* amorphous In-Ga oxide (In:Ga = 1:5), O atom (bonded to 3 Ga at 1.85 to 1.98 Å), defect-free, quenched sample 7: HSE06 on r2SCAN geometries (remark: such values missed their lab check; a learned potential made the glass) electric quadrupole coupling constant C_Q of the O-17 nucleus 5.48 MHz
* amorphous oxide with a metal composition of In:Ga:Zn = 1:4:1, O atom (bonded to 1 In and 2 Ga at 1.85 to 2.14 Å), defect-free, melt-quenched sample 5: HSE06 on r2SCAN geometries (remark: such values missed their lab check; a learned potential made the glass) electric quadrupole coupling constant C_Q of the O-17 nucleus 5.94 MHz